Formula, Case, Functional, Remark, Calculated bandgap energy [eV]
"WSe2-on-WSe2-on-MoSe2 trilayer whose layers occupy AbA, CaC and AbA sites", "stacking sequence read from the bottom up, capital letters denote anions, lattice-matched by strain", HSE06 on r2SCAN+rVV10 geometries, not checked against measurements, 1.56